Calculated properties

LAK on r2SCAN geometries run on amorphous oxide with a metal composition of In:Ga:Zn = 1:3:6, O atom (bonded to 1 In, 1 Ga and 1 Zn; 3.74 Å from the defect) at interstitial H (charge -1; as H on metal; nearest metals Zn at 1.6 Å, Zn at 1.7 Å, Ga at 2.3 Å, Zn at 2.8 Å and In at 3.1 Å) (remark: such values missed their lab check; a learned potential made the glass; usually not the lowest form at this charge) finished: oxygen-17 quadrupolar coupling C_Q = 5.03 MHz
PBE0-D3(BJ)/SMD//B3LYP-D4 with 12 explicit outer waters run on aqueous half-reaction [CuF3(H2O)3]⁻ + e⁻ ⇌ [CuF3]²⁻ + 3 H2O (remark: the method's mean absolute error on like measurements is 0.19 V; a species may have a lower form) finished: standard electrode potential vs SHE = -0.07 V
LAK on r2SCAN geometries run on amorphous Ga-Zn oxide (Ga:Zn = 1:5), O atom (bonded to 4 Zn; 2.77 Å from the defect) at interstitial H (charge -1; as H on metal; nearest metals Zn at 1.6 Å, Zn at 1.7 Å, Zn at 3.2 Å, Zn at 3.2 Å and Zn at 3.2 Å) (remark: such values missed their lab check; a learned potential made the glass; usually not the lowest form at this charge) finished: oxygen-17 quadrupolar coupling C_Q = 1.72 MHz
PBEsol on HSE06 geometries run on amorphous SiO2 on amorphous InGaZnO4, O vacancy (charge +2; 3.0 Å into the amorphous SiO2 from the interface; nearest its centre are O at 2.5 Å, O at 2.6 Å and Si at 2.7 Å) in a stack (remark: atoms' shifts narrowly missed their lab check; one small model of the interface; includes a wider rearrangement of the stack; atoms move off their sites) finished: initial-state contribution to the defect-induced Si 2p binding-energy shift of an atom 3.4 Å from the defect's center = 0.58 eV, initial-state contribution to the defect-induced O 1s binding-energy shift of an atom 3.4 Å from the defect's center = 0.81 eV, change in Si 2p binding energy on introducing the defect (initial-state model, single atom, lower in value of 2 kinds of site 3.5 Å from the defect centre) = 0.47 eV, defect-induced initial-state Si 2p binding-energy shift for one atom 3.5 Å from the defect center (higher-valued of 2 site types at that distance) = 0.55 eV, initial-state contribution to the defect-induced O 1s binding-energy shift of an atom 3.6 Å from the defect's center = 0.71 eV
rev-vdW-DF2 run on SiH2OC(CF3)(CHC(CF3)(O)) adsorbed on the Rh(211) surface (remark: this method missed its lab check; some starts fell apart, so it may be short-lived) finished: formation energy, gas references H2O, CH4, SiH4, HF and H2 = 6.18 eV
GGA-PBEsol run on wurtzite AlN alloyed with La at 16.7% of the cation sites, (0001) thin film, in-plane biaxial strain 0%, one Al40La8N48 quasirandom supercell, homogeneous ferroelectric switching along the path through the planar h-BN-like configuration (remark: not checked against measurements) finished: polarisation switching barrier = 410.4 meV per formula unit, reaction energy of polarization switching, E_final − E_initial, without dopant rearrangement = 10.5 meV per formula unit, switched charge density along c divided by two (P_s) = 121.1 μC/cm²
HSE06 (partly with r2SCAN force constants) + T-matrix run on 3C-SiC (space group F-43m), Ti on C's site, charge +2, Ti relaxed off the site, like an interstitial beside a vacancy (remark: not checked against measurements; the defect's scattering is probably a little low; a weak resonance can come from the cell's size; from a small supercell, whose images affect the defect strongly) finished: frequency of resonant phonon scattering = 5.5 THz
optB88-vdW//r2SCAN+rVV10 run on amorphous SiO2 with 4.1 OH/nm², reaction CCTBA → Co2(CO)5(C6H10)* + CO (CCTBA = dicobalt hexacarbonyl tert-butylacetylene), 1.45 nm² supercell (remark: not checked against measurements; one patch of a glass that a learned potential made; the slab has a lower form) finished: energy change of reaction from isolated reactants to adsorbed products = 0.08 eV, net reaction energy with reactants and products at infinite separation = 0.42 eV, by-product desorption energy = 0.34 eV